Calculated properties

According to rev-vdW-DF2//r2SCAN+rVV10, the etch step (*O)SiF3 + HF(g) + NH3(g) → *OH + NH3(g) + SiF4(g) (HF breaking the last Si-O back bond, with NH3 as the proton's relay; once the site has reacted with 2 HF) on hydroxylated α-cristobalite SiO2(101) surface with a single-silanol density of 4.9 OH/nm² (1.63 nm² surface cell) (remark: r2SCAN+rVV10 missed its lab check on barriers; a higher saddle may lie on the way; a lower path may exist) has a ΔE‡ relative to the adsorbed state of 1.01 eV, a saddle-point energy relative to the separated reactants of -0.81 eV, a backward barrier from an intermediate of 0.43 eV and an effective barrier including desorption, defined as the largest rise from any state to a later state of 1.62 eV. According to rev-vdW-DF2//r2SCAN+rVV10, the etch step (*Ge)2GeBr2 + H2O(g) → (*Ge)GeBr2(OH) + *GeH (H2O breaking the Ge-Ge back bond; once the site has reacted with 1 Br2) on bromine-passivated Ge(100)-2×1 surface with one bromine atom on each dimer atom (1.28 nm² surface cell) (remark: r2SCAN+rVV10 missed its lab check on barriers; a higher saddle may lie on the way; includes the strain of a crowded layer; one ligand starts as a bridge to another atom; other bonds change too; the saddle covers only a later part of the step) has an intrinsic activation barrier (referenced to the adsorbed reactants) of 0.68 eV, a saddle-point energy relative to the separated-reactant asymptote of 0.40 eV and an overall barrier height (largest energy of any state relative to any preceding state) of 0.68 eV.